We ran LDA on polar orthorhombic (Pca21) HfO2 with Mo on 6.25% of the cation sites and compensating vacancies on 3.12% of the cation sites (stress-free, one quasi-random Hf29Mo2O64 cell, uniform polarization reversal with oxygen crossing the cation planes, through Pbcm) (remark: the same calculation in r2SCAN+rVV10 missed its lab check; real films switch at far lower fields) and found that its intrinsic coercive field from the path's steepest slope (forward) is 20.3 MV/cm and its intrinsic coercive field from the path's steepest slope (backward) is 22.4 MV/cm.

When the substitution of C3H3N2⁻ for H2O in aqueous [Ru(H2O)6]³⁺ to form [Ru(C3H4N2)(OH)(H2O)4]²⁺ (ligand, in any protonation state: pyrazole) is calculated with ωB97M-V/SMD//B3LYP-D4 with no outer waters (remark: this method missed its lab check; the method's mean absolute error on like measurements is 8.1 log units), the log10 of the binding constant at 25 °C is 34.1 and the standard Gibbs energy of reaction at 25 °C is -194.8 kJ/mol.

We ran HSE06 ΔSCF on r2SCAN+rVV10 geometries on a Hf atom (in C9H24HfN3; bonded to 3 N, and to Si of the surface) of the adsorbed product of the step Si-H* + Hf(NEtMe)4 → Si-Hf(NEtMe)3* + HNEtMe on Si(100)-(2×1), with one H on each dimer atom (coverage 0.85 per nm²) (remark: its lab check passed, but had no case like this; its calibration, in a metal, may not carry over; the product may have lower forms; less sure for a transition metal in a compound) and found that its core-level Hf 4f7/2 binding energy (from the vacuum level of the adsorbate-free surface, calibrated to one measured line) is 19.99 eV.

We ran scalar-relativistic LDA on the isolated neutral Ga–Xe diatomic system (lowest electronic state found, head-on collision, by centre-of-mass energy) (remark: not checked against measurements) and found that its distance of closest approach (at 1000 eV) is 0.655 Å and its distance of closest approach (at 3000 eV) is 0.4649 Å.

We ran r2SCAN on H in an interstitial position (H_i) in zinc-blende aluminium arsenide (charge +1, atom: As with 1 H at 1.54 Å and 3 Al at 2.48 Å, 1.5 Å from the defect) and found that its Bader charge of As (ground state) is -1.06 e and its change in the Bader charge of As (from the perfect crystal) is 0.93 e.

When *SiF3I → *SiF2I + *F on TaSi2(10-12) (Si-terminated) is calculated with r2SCAN+rVV10//rev-vdW-DF2 (remark: not checked against measurements), the reaction energy (each species adsorbed separately) is -0.51 eV.

We ran ωB97M-V//ωB97X-D3(BJ) on the gas-phase dissociation GeMe2(NH2)2 → GeMe2(NH2) + NH2 (remark: not checked against measurements) and found that its bond dissociation energy at 0 K is 3.72 eV.

We ran LAK + defect scattering theory on substitutional vanadium in Ir (iridium) (Fm-3m, #225) (remark: spin-orbit coupling would change it) and found that its residual resistivity in the dilute limit is 2.44 μΩ cm per at.%.